With r²SCAN+rVV10, we obtain for Ho-doped tetragonal (P42/nmc) HfO2 with Ho on 18.8% of cation sites and compensating vacancies on 4.69% of O sites (no applied stress, one SQS realization with cell contents Hf26Ho6O61) (remark: the tetragonal cell is distorted, and is tetragonal only on average; nearer to cubic than to tetragonal) a mean Bader charge of Ho of 2.22 e, a mean Bader charge of Hf of 2.73 e and a mean Bader charge of O of -1.38 e.